NH2/H-terminated Si(100)-(2×1) (one of each per dimer, all NH2 on the same side of the dimer row), reaction MoCl5 → MoCl5* (in which the surface's Si-Si bond parts), 1.18 nm² supercell; rev-vdW-DF2//r2SCAN+rVV10 (remark: r2SCAN+rVV10 missed its lab check on barriers); transition-state energy relative to the separated reactants -0.24 eV